DFT results

Q: What does hybrid DFT (HSE06) give for an In dangling bond (back-bonded to two P and one O) near the Al2O3/In-terminated InP(001) interface (0.4 Å into the InP from interface 1, the upper cation-terminated (001) face of InP against Al2O3) (remark: one site in one model; shallow levels aren't counted; includes a wider rearrangement of the stack)?
A: The preferred charge state in the p-type limit (Fermi level at the InP VBM) is 1 e and the stable charge state at the CBM of InP is 0.00 e.